Simulation summary

PBEsol gives YTeH (P63/mmc) a conduction-band effective mass of 0.31 mₑ. vdW-DF3-opt2 predicts that tetragonal ordered Hf0.5Zr0.5Si0.5Ge0.5O4 (I-4m2, no. 119) has a conduction-band effective mass of 0.75 mₑ. HSE06 predicts that trigonal ordered In0.25Al0.75P0.75Sb0.25 (P3m1, no. 156) (remark: doubtful) has a conduction-band effective mass of 0.21 mₑ. r2SCAN predicts that Li2In2STe3 (C2) has a conduction-band effective mass of 0.26 mₑ.